Computed values

Crystal & Symmetry & Case & Method & Remark & Result \\
\hline
HoCu3CrTi3O12 & R-3 & - & r²SCAN+U & 4f levels left out & theoretical direct gap E$_g$^dir 1.31 eV \\
Fe$_5$OsBe$_4$Si$_6$ (101) surface & P4/mmm, no. 123 & nonmagnetic calculation & DFT-PBEsol & - & E$_{surf}$ 2.45 J/m2 \\
CaMg2P2 & Pnma & - & DD-RSH-CAM & - & theoretical band-gap energy 2.48 eV \\
Be$_3$GeS$_5$ & C222$_1$, no. 20 & temperature: 300, grain: 20, mass of: Ge, mass: 18.0 & Boltzmann equation in the hybrid HSE06, with Ge's mass set to 18 & - & average lattice thermal conductivity at 300 K from the Boltzmann transport equation (HSE06, mass of one element changed) 35.06 W/(m K); largest principal value of the HSE06 BTE lattice thermal conductivity tensor at 300 K after mass substitution on one element 37.44 W/(m K); smallest eigenvalue of κ$_{lat}$ (HSE06, phonon BTE, T = 300 K, one element's mass altered) 31.13 W/(m K); κ$_L$,max/κ$_L$,min at 300 K (HSE06 phonon BTE, mass of one element altered) 1.20; average isotopically pure lattice thermal conductivity at 300 K (BTE, HSE06, atomic mass of one element changed) 36.23 W/(m K); average fractional linewidth Γ/ω at T = 300 K from the HSE06 phonon BTE with a fictitious mass for one atomic species 0.40 % \\